Calculated properties

In4TeSe2S, sheet by LAK (remark: doubtful: it includes the strain energy of another functional's geometry) → alloy formation energy referenced to the corresponding In4Se3S and In4Te3S sheets 1.375 meV atom⁻¹
ordered InTe0.5Se0.25S0.25, 2D sheet by LAK (remark: doubtful: it includes the strain energy of another functional's geometry) → alloy formation energy referenced to the corresponding In4Se3S and In4Te3S sheets 0.013 meV atom⁻¹